1. bilayer of GaSe-type Ga2SSe (S-Ga-Ga-Se from the bottom) on H-MoTe2 in AbA CbbC stacking, sites labeled bottom to top, uppercase for anions and lowercase for cations, strained to the same lattice parameter: r2SCAN+rVV10 (remark: not checked against measurements) energy relative to AbA BaaB stacking 11.16 meV per unit cell, spacing of the atomic planes bounding the van der Waals gap 3.425 Å, ΔV (top vacuum − bottom vacuum) 253.6 mV, rigid-layer shear mode frequency 12.3 cm^-1, rigid-layer breathing mode frequency 23.4 cm^-1, bottom-to-top interlayer electron transfer Δn -0.53 ×10¹² cm⁻²
2. amorphous In-Ga-Zn oxide (In:Ga:Zn = 1:3:2), O atom (bonded to 1 In, 1 Ga and 1 Zn; 3.04 Å from the defect) at an O vacancy (charge +2; the missing O was bonded to 2 In, 1 Ga and 1 Zn; nearest metals Zn at 2.2 Å, In at 2.3 Å, In at 2.3 Å, Ga at 2.9 Å and Ga at 3.2 Å): r²SCAN (remark: not checked against measurements; a learned potential made the glass; without the cell's charged background, about 0.2 eV higher per unit of positive charge; with the core hole its sign may differ) initial-state contribution to the O 1s binding energy shift from the average over O atoms in the defect-free film 0.05 eV, initial-state O 1s core-level binding energy shift relative to the same atom in the defect-free structure 0.39 eV
3. bare (111)-oriented Al, band of the bend of CH bonded to two C and Ru (the 6th highest in wavenumber of 6 such; 3 modes per cell) at the reacting site after the step RuCp2 → Ru(C5H5)* + C5H5*, cell area 1.1 nm²: GGA-PBEsol (remark: such values missed their lab check in r2SCAN+rVV10; the product may have lower forms) intensity-weighted harmonic frequency ΣI_iω_i/ΣI_i 766 cm^-1
4. monoclinic hafnium oxide [P2_1/c], Os dopant on a Hf site, charge -3, spin 1/2, about C1 symmetry, nucleus: Os with 4 O at 1.97 to 2.09 Å and 1 Hf at 2.62 Å, part of the defect and with the most spin: PBEsol on HSE06 geometries (remark: transition-metal guests' couplings missed their lab check; this charge is never the stable one; the orbital term is left out, and may be large; the isotropic part lacks core polarization) ¹⁸⁹Os anisotropic hyperfine parameter b (A∥ = a + 2b) -78.9 MHz
5. aqueous Ti–N bond cleavage by H2O2 (O–O bond intact) in the TiF3-NHTi(OH)3 cluster model of an oxidized titanium nitride surface, 3 additional explicit water molecules, 1 M etchant, pathway in which the metal first binds the incoming group: ωB97M-V/SMD//B3LYP-D4 (remark: this method missed its lab check; the change with temperature is unreliable; the metal has fewer neighbors than in many solids, so may react far more easily than its film; the metal may hold too few waters; ωB97M-V's barriers on metals are below measured ones; forms with a further bridge, which can be much lower, were left out) ΔG‡ at 80 °C (maximum rise in G from the reactants or any prior minimum) 32.0 kJ mol⁻¹, log10 k (Eyring, per bond, k in s⁻¹, 80 °C, 1 M etchant) 8.1
6. RuCp2 adsorbed on AlN(10-10), with one OH on each top Al and one H on each top N, 1.08 intact molecules per nm²: r2SCAN+rVV10 (remark: the surface is metastable, as it has a lower form) net charge of the adsorbed species by Bader partitioning 0.01 e, VL shift upon adsorption -0.30 eV
7. boron nitride [F-43m], C–H defect pair (C_{B}–H_{i}), charge -2, C1 but nearly Cs symmetry, local vibrational mode: the 2nd highest of 3, a bend or wag of H across its bond to C: r²SCAN harmonic frequency ω 1637 cm^-1
8. decomposition Mo(CO)6* → Mo(CO)5* + CO* on MoSi2(110) (tetragonal, Mo/Si-terminated): optB88-vdW//rev-vdW-DF2 (remark: the same calculation in rev-vdW-DF2 missed its lab check; DFT didn't follow the whole path; the saddle is mainly another motion than the bond's breaking) activation energy (Ea) relative to the adsorbed reactant state 0.33 eV, transition-state level on the energy profile, with the gas-phase reactant as zero -0.84 eV